Simulation summary

## film of tetragonal Ta<sub>2</sub>B(001) on cubic AlAs(100)
r2SCAN+rVV10 results
remark: this method failed a lab check: work of separation
work of separation: 3.09 J/m2

## P63/mmc Ti(10-11) on Fm-3m BaO(100)
r2SCAN+rVV10 results
remark: this method failed a lab check: work of separation
work of separation: 1.90 J/m2

## film of cubic Fe(110) on trigonal GaPO<sub>4</sub>(10-10)
r2SCAN+rVV10 results
remark: this method failed a lab check: work of separation
work of separation: 1.35 J/m2

## P63mc BeO(0001)A on Pnma LaGaO3(110)
r2SCAN+rVV10 results
work of separation: 2.60 J/m2
minimum atom–atom distance between film and substrate: 1.51 angstrom
interfacial dipole: -0.847 eV

## film of hexagonal WC(10-10) on rock-salt NdTe(100)
r2SCAN+rVV10 results
work of separation: 2.49 J/m2
minimum atom–atom distance between film and substrate: 2.55 angstrom
contact potential difference Φ(WC) − Φ(NdTe): 2.41 eV

## film of rock-salt LiI(100) on rhombohedral InSe(0001)
r2SCAN+rVV10 results
work of separation: 0.188 J/m2
minimum atom–atom distance between film and substrate: 3.74 angstrom
interfacial dipole: -0.138 eV

## film of marcasite-type NiSb<sub>2</sub>(110) on cubic ZnGa<sub>2</sub>O<sub>4</sub>(110)
r2SCAN+rVV10 results
remark: this method failed a lab check: work of separation
work of separation: 1.09 J/m2

## Ru(0001)/TaN-terminated ε-TaN-type TaN(0001) stack
r2SCAN+rVV10 results
work of separation: 3.08 J/m2
work of adhesion W<sub>ad</sub> (at most 2γ_metal): 3.08 J/m2
θ<sub>c</sub>: 92.8 deg
interfacial spacing d: 2.01 angstrom

## film of tetragonal ZrO<sub>2</sub>(001) on 4H SiC(11-20)
r2SCAN+rVV10 results
work of separation: 3.77 J/m2
minimum atom–atom distance between film and substrate: 1.67 angstrom
interfacial dipole: -0.260 eV

## P4/nmm NdOCl(001) on P4/nmm BaHfN2(001)
r2SCAN+rVV10 results
work of separation: 0.461 J/m2
minimum atom–atom distance between film and substrate: 3.20 angstrom
interfacial dipole: 0.721 eV

## C2/c Pd5B2(100) on P63/mmc WSe2(0001)
r2SCAN+rVV10 results
remark: this method failed a lab check: work of separation
work of separation: 1.06 J/m2

## Rh(001)/BeO(10−10) stack
r2SCAN+rVV10 results
remark: this method failed a lab check: a work of adhesion's change between two substrates
work of separation: 1.05 J/m2
work of adhesion W<sub>ad</sub> (at most 2γ_metal): 1.05 J/m2
θ<sub>c</sub>: 131 deg

## film of cubic AlAs(100) on monoclinic Al<sub>2</sub>O<sub>3</sub>(100)
r2SCAN+rVV10 results
work of separation: 0.758 J/m2
minimum atom–atom distance between film and substrate: 1.88 angstrom
interfacial dipole: 1.64 eV

## P63/mmc Mg(10-10) on P21/m MoTe2(001)
r2SCAN+rVV10 results
work of separation: 0.639 J/m2
minimum atom–atom distance between film and substrate: 2.79 angstrom
contact potential difference Φ(Mg) − Φ(MoTe<sub>2</sub>): -1.13 eV

## film of hexagonal CaIn<sub>2</sub>P<sub>2</sub>(0001) on cubic Si(111), fit 3
r2SCAN+rVV10 results
work of separation: 2.59 J/m2
minimum atom–atom distance between film and substrate: 2.58 angstrom
interfacial dipole: -0.0604 eV

## Fd-3m ScNi2(110) on Pbam PbZrO3(100)
r2SCAN+rVV10 results
remark: this method failed a lab check: work of separation
work of separation: 2.86 J/m2

## Fm-3m Ni(110) on F-43m AlSb(110)
r2SCAN+rVV10 results
remark: this method failed a lab check: work of separation
work of separation: 3.06 J/m2

## film of cubic Ir(111) on CsCl-type TmTl(111)
r2SCAN+rVV10 results
work of separation: 3.96 J/m2
minimum atom–atom distance between film and substrate: 2.67 angstrom
contact potential difference Φ(Ir) − Φ(TmTl): 2.57 eV

## film of cubic SrS(100) on cubic SnF<sub>3</sub>(100)
r2SCAN+rVV10 results
work of separation: 0.810 J/m2
minimum atom–atom distance between film and substrate: 2.42 angstrom
interfacial dipole: -2.03 eV

## film of cubic RbCl(110) on tetragonal CuGaS<sub>2</sub>(110)
r2SCAN+rVV10 results
work of separation: 0.319 J/m2
minimum atom–atom distance between film and substrate: 2.29 angstrom
interfacial dipole: -1.88 eV

## film of cubic SrCl<sub>2</sub>(111) on rhombohedral Bi<sub>2</sub>Se<sub>3</sub>(0001)
r2SCAN+rVV10 results
work of separation: 0.164 J/m2
minimum atom–atom distance between film and substrate: 3.44 angstrom
interfacial dipole: -0.0421 eV

## film of cubic NaBr(100) on rhombohedral Tl<sub>2</sub>O(0001)
r2SCAN+rVV10 results
work of separation: 0.230 J/m2
minimum atom–atom distance between film and substrate: 3.81 angstrom
interfacial dipole: -0.0736 eV

## film of SnSe(100) (Pnma) on trigonal SiO<sub>2</sub>(10-10)
r2SCAN+rVV10 results
work of separation: 0.774 J/m2
minimum atom–atom distance between film and substrate: 2.05 angstrom
interfacial dipole: -0.956 eV

## film of fcc Al(100) on tetragonal BaAl<sub>2</sub>Te<sub>4</sub>(100)
r2SCAN+rVV10 results
remark: this method failed a lab check: work of separation
work of separation: 0.300 J/m2